Computed values

| compound | system | functional | remark | mean internuclear distance r of the bonds taking part in the stretch [Å] |
|---|---|---|---|---|
| alpha-cristobalite SiO2 (101) surface carrying 4.9 × 10¹⁴ single silanols/cm² | band of the O-H stretch of hydrogen-bonded OH bonded to Si (one mode per cell) at the reacting site after the step O-MoOCl3* + NH3 → O-MoOCl2(NH2)* + HCl (earlier: MoOCl4 binds at O-H and loses Cl as HCl), A_cell = 1.6 nm² | PBEsol | the product may have lower forms | 0.997 |